Computed values

AgLaO3 in No. 221; r²SCAN; structural energy difference relative to the R-3c form 169.5 meV per atom
indium fluoride (InF3) in No. 221; LAK (remark: doubtful: it includes the strain energy of another functional's geometry); structural energy difference relative to the R-3c form 24.55 meV per atom
AlCl3 in Pm-3m; r²SCAN; structural energy difference relative to the R-3c form 175.7 meV per atom
ferroelectric LiNbO3 in R3c; PBEsol; structural energy difference relative to the R-3c form -26.47 meV per atom